{"compound": "TiCd2", "space_group": "P4/nmm", "method": "PET-MAD-S 1.6 (machine-learned potential)", "elastic constant C44 [GPa]": 14.13, "Poisson's ratio (Hill average)": 0.387, "longitudinal speed of sound in a polycrystal [km/s]": 3.524, "transverse speed of sound in a polycrystal [km/s]": 1.514, "elastic Debye temperature [K]": 188.8}
{"compound": "CdKSbBr6", "space_group": "P312", "method": "PET-OMAD-S (machine-learned potential)", "elastic constant C44 [GPa]": 4.65, "highest zone-centre vibration of the computed cell [cm⁻¹]": 173.8, "Poisson's ratio (Hill average)": 0.345, "longitudinal speed of sound in a polycrystal [km/s]": 2.155, "transverse speed of sound in a polycrystal [km/s]": 1.049, "elastic Debye temperature [K]": 107.2}
{"compound": "NbRhSi", "space_group": "F-43m", "method": "DFT (PBEsol)", "elastic constant C44 [GPa]": 99.98, "Poisson's ratio (Hill average)": 0.323, "longitudinal speed of sound in a polycrystal [km/s]": 6.468, "transverse speed of sound in a polycrystal [km/s]": 3.308, "elastic Debye temperature [K]": 432.3}
{"compound": "BeMn3Ta2", "space_group": "R-3m", "method": "MACE-MPA-0 (machine-learned potential)", "elastic constant C44 [GPa]": 50.27, "Poisson's ratio (Hill average)": 0.365, "longitudinal speed of sound in a polycrystal [km/s]": 4.770, "transverse speed of sound in a polycrystal [km/s]": 2.198, "elastic Debye temperature [K]": 316.9}
{"compound": "LaKTe2", "space_group": "R3m", "method": "PET-MAD-S 1.6 (machine-learned potential)", "elastic constant C44 [GPa]": 11.92, "Poisson's ratio (Hill average)": 0.262, "longitudinal speed of sound in a polycrystal [km/s]": 3.079, "transverse speed of sound in a polycrystal [km/s]": 1.748, "elastic Debye temperature [K]": 169.7}
{"compound": "NbWTiC3", "space_group": "P3m1", "method": "SevenNet-l3i5 (machine-learned potential)", "elastic constant C44 [GPa]": 178.7, "Poisson's ratio (Hill average)": 0.302, "longitudinal speed of sound in a polycrystal [km/s]": 7.190, "transverse speed of sound in a polycrystal [km/s]": 3.832, "elastic Debye temperature [K]": 579.3}
{"compound": "Sn3Ge2CPb2", "space_group": "R3m", "method": "PET-MAD-S 1.6 (machine-learned potential)", "elastic constant C44 [GPa]": 11.88, "highest zone-centre vibration of the computed cell [cm⁻¹]": 583.5, "Poisson's ratio (Hill average)": 0.347, "longitudinal speed of sound in a polycrystal [km/s]": 3.119, "transverse speed of sound in a polycrystal [km/s]": 1.510, "elastic Debye temperature [K]": 164.4}
{"compound": "ZnPt3Ca2", "space_group": "R-3m", "method": "PET-OMAD-S (machine-learned potential)", "elastic constant C44 [GPa]": 35.35, "Poisson's ratio (Hill average)": 0.310, "longitudinal speed of sound in a polycrystal [km/s]": 4.106, "transverse speed of sound in a polycrystal [km/s]": 2.155, "elastic Debye temperature [K]": 273.6}
{"compound": "TiTaWCu", "space_group": "F-43m", "method": "DFT (PBEsol)", "elastic constant C44 [GPa]": 88.41, "Drude plasma energy (mean over directions) [eV]": 4.698, "resistivity times mean free path, ρλ (mean over directions) [10⁻¹⁶ Ω m²]": 8.611, "Poisson's ratio (Hill average)": 0.352, "longitudinal speed of sound in a polycrystal [km/s]": 4.718, "transverse speed of sound in a polycrystal [km/s]": 2.252}
{"compound": "CsIBr6", "space_group": "R-3m", "method": "SevenNet-l3i5 (machine-learned potential)", "elastic constant C44 [GPa]": 4.96, "Poisson's ratio (Hill average)": 0.310, "longitudinal speed of sound in a polycrystal [km/s]": 1.771, "transverse speed of sound in a polycrystal [km/s]": 0.929, "elastic Debye temperature [K]": 87.84}
{"compound": "BiCu3Se4", "space_group": "I-42m", "method": "SevenNet-0 (machine-learned potential)", "elastic constant C44 [GPa]": 8.71, "Poisson's ratio (Hill average)": 0.431, "longitudinal speed of sound in a polycrystal [km/s]": 3.205, "transverse speed of sound in a polycrystal [km/s]": 1.117, "elastic Debye temperature [K]": 130.8}
{"compound": "In2Pt3Ti", "space_group": "P4/mmm", "method": "MACE-MPA-0 (machine-learned potential)", "remark": "doubtful: it relaxed to a cell whose proportions differ from the given one's by over 8%", "elastic constant C44 [GPa]": 51.86, "Poisson's ratio (Hill average)": 0.395}
{"compound": "Zn4HgSeTe4", "space_group": "R3m", "method": "PET-OMAD-S+D3(BJ) (machine-learned potential)", "elastic constant C44 [GPa]": 16.97, "Poisson's ratio (Hill average)": 0.334, "longitudinal speed of sound in a polycrystal [km/s]": 3.511, "transverse speed of sound in a polycrystal [km/s]": 1.753, "elastic Debye temperature [K]": 195.0}
{"compound": "Mo4W2TaTi", "space_group": "P4/mmm", "method": "EAM (force field)", "elastic constant C44 [GPa]": 113.7, "Poisson's ratio (Hill average)": 0.312, "longitudinal speed of sound in a polycrystal [km/s]": 5.631, "transverse speed of sound in a polycrystal [km/s]": 2.945, "elastic Debye temperature [K]": 387.3}
{"compound": "GaAuS2", "space_group": "R-3m", "method": "PET-OMAD-S (machine-learned potential)", "elastic constant C44 [GPa]": 6.39, "Poisson's ratio (Hill average)": 0.385}
{"compound": "TiGa2CaO6", "space_group": "R3", "method": "MACE-MPA-0 (machine-learned potential)", "elastic constant C44 [GPa]": 47.80, "Poisson's ratio (Hill average)": 0.343, "longitudinal speed of sound in a polycrystal [km/s]": 6.832, "transverse speed of sound in a polycrystal [km/s]": 3.337, "elastic Debye temperature [K]": 500.8}